Computed values

Crystal; Symmetry; System; Method; Remark; Result
SnGeSi4N8; Pm, No. 6; -; HSE06@PBE; -; "theoretical largest energy gap near the Fermi level 4.079 eV; theoretical E_LUMO − E_HOMO 4.079 eV"
TiSSe; P-3m1; neutral Se vacancy, 24-atom cell, from the pure elements; PET-MAD-S 1.6 (machine-learned potential); doubtful: it includes the strain energy of another functional's geometry; energy of formation 2.51 eV
AlGa2YN4; Cmm2, No. 35; -; PBE; -; effective mass of electrons 0.22 m₀
HgCd4Te5; R3m, No. 160; -; MACE-MPA-0 (machine-learned potential); -; incompressibility 34 GPa
MoTiS4; Cm, No. 8; 2D form, thickness of 2 layers; PBEsol; -; E_vac − E_F 6.20 eV
FePSe3; R-3, No. 148; 2D form, thickness of 2 layers; LDA; doubtful; electron affinity 5.00 eV
Ga3AlIn4Sb8; I-4m2, No. 119; -; PBEsol; -; energy of mixing ΔE_mix (reference states: InAlSb2 and InGaSb2, both in space group P-4m2) 0.592 meV atom⁻¹
InGaMgO4; R3m; neutral Mg vacancy, 28-atom cell; PBEsol; -; "total spin moment m_s of the cell 2 μB; max. atomic spin moment m_s 0.366 μB"
NiPt2Co; Pmmm, No. 47; -; LDA (VWN); -; "near-Fermi-level density of states (DOS, window half-width ≈ 0.2 eV) 1.234 states/eV per atom; mean magnitude of the group velocity on the Fermi surface 3.071 10⁵ m/s; electron spin polarization in an energy window around E_F -39.61 %; max. atomic spin moment m_s 1.854 μB"
Co4FeMn3B4; Amm2, No. 38; -; PBEsol; -; ΔH_f -0.37 eV atom⁻¹
wurtzite ZnTe; -; (10-10) surface, 15.1 Å thick layer; PBE; -; "mean NN distance 2.636 Å; film thickness measured between the outermost atomic centers 13.03 Å; minimum nearest-neighbour distance 2.551 Å"
Al2ZnNiZr2; C2/m, No. 12; (010) surface, 3.8 Å thick layer; PBEsol; -; near-Fermi-level density of states (DOS, window half-width ≈ 0.2 eV) 0.975 states/eV per atom